Simulation summary

crystal, case, theory, remark, "TS Ru···C distance, shorter reacting contact [Å]", reacting Ru-C distance at the transition state (longer of two) [Å], interatomic distance of the reacting Ru–Ru pair in the TS geometry [Å]
bare Ru(0001), "reaction Ru(tmm)(CO)3 → Ru(tmm)(CO)2* + CO* (Ru(tmm)(CO)3 = tricarbonyl(trimethylenemethane)ruthenium) at a full inhibitor layer of trimethylamine (bound by NMe3 → C3H8N* + ½ H2; 3.2 per nm²), 1.57 nm² cell", r2SCAN+rVV10, "other bonds change too; the inhibitors move aside, over an unknown barrier", 1.95, 2.47, 2.95